Computed values

Calculations on a neutral Al vacancy (site 3 of 3) in TiAl2 [Cmmm] (36-atom cell, Ti-rich) with LAK (remark: doubtful: it includes the strain energy of another functional's geometry) yield a formation enthalpy of 1.98 eV.

Calculations on monoclinic VMoGe4(010) [P2_1/m] (3.4 Å film) with DFT (PBEsol) yield a work function of 4.55 eV.